First-principles data

[DFT-r2SCAN] Ga2Al4P5As (P3m1): enthalpy of formation = -0.7 eV/atom
[PET-OMat-S (machine-learned potential)] TaMoCoPt (Pmmm): enthalpy of formation = -0.3 eV/atom
[DFT-HSE06] Mg2C3 (C2/m): enthalpy of formation = 0.2 eV/atom; vs experiment: Mg2C3 (Pnnm): formation enthalpy = 0.165 eV/atom (298 K)
[rVV10] LaZr2Ga2 (I4/mmm) (remark: doubtful: it includes the strain energy of another functional's geometry): enthalpy of formation = -0.4 eV/atom
[DFT-PBEsol] WMoPt2Al4 (Pmmm): enthalpy of formation = -0.4 eV/atom
[OFR2] AlIn3P2Sb2 (Cm, No. 8): enthalpy of formation = -0.3 eV/atom
[r²SCAN-L] CoPtNi2N (cobalt platinum nickel nitride) (P4/mmm, No. 123) (remark: not the ground state; doubtful: it includes the strain energy of another functional's geometry): enthalpy of formation = 0.0 eV/atom
[PET-MAD-S 1.6 (machine-learned potential)] Ti2Mo2C3N (Cmmm): enthalpy of formation = -0.7 eV/atom
[DFT-r2SCAN] ordered MoSi0.5Ge0.5 (Pmmm, No. 47): enthalpy of formation = 0.1 eV/atom
[DFT-HSE06] AgInTe2 (silver indium telluride) (R3m, No. 160) (remark: doubtful: it includes the strain energy of another functional's geometry): enthalpy of formation = -0.3 eV/atom; vs experiment: AgInTe2 (I-42d): formation enthalpy = -123 kJ/mol
[PET-OMat-S (machine-learned potential)] Fe5W3 intermetallic (R32, No. 155): enthalpy of formation = 0.1 eV/atom
[DFT-r2SCAN] ZnPtSn intermetallic (F-43m, No. 216): enthalpy of formation = -0.5 eV/atom
[DFT-PBEsol] HfMo2O (Cmmm): enthalpy of formation = -0.7 eV/atom
[r²SCAN+rVV10] MgAl2SnO6 (magnesium aluminum tin oxide) (P-3m1, No. 164) (remark: doubtful: it includes the strain energy of another functional's geometry): enthalpy of formation = -2.7 eV/atom
[rVV10] GeNb3C3Sn (Pmm2): enthalpy of formation = 0.2 eV/atom
[DFT-PBEsol] ZnPb5Se6 (zinc lead selenide) (C2/m, No. 12): enthalpy of formation = -0.5 eV/atom
[DFT-HSE06] ordered Ta0.5Nb0.5 (Fd-3m, No. 227) (remark: doubtful: it includes the strain energy of another functional's geometry): enthalpy of formation = 0.0 eV/atom
[DFT-PBEsol] ordered ScP0.5As0.5 (R-3m, No. 166): enthalpy of formation = -1.5 eV/atom
[DFT (LDA)] Sr2ZnPAs (P21/m, No. 11) (remark: doubtful: it includes the strain energy of another functional's geometry): enthalpy of formation = -0.9 eV/atom
[DFT-r2SCAN] Pd7Ga intermetallic (Fm-3m, No. 225): enthalpy of formation = -0.2 eV/atom
[r²SCAN+rVV10] TiSn2S6 (titanium tin sulfide) (C2/m, No. 12) (remark: doubtful: it includes the strain energy of another functional's geometry): enthalpy of formation = -0.9 eV/atom
[DFT-HSE06] Sc2N (P63mc) (remark: doubtful: it includes the strain energy of another functional's geometry): enthalpy of formation = -1.4 eV/atom
[RPA@r²SCAN] chalcopyrite MgSiN2 (I-42d): enthalpy of formation = -1.3 eV/atom
[PET-OMat-S (machine-learned potential)] Ca2C (calcium carbide) (Fm-3m, No. 225): enthalpy of formation = 0.3 eV/atom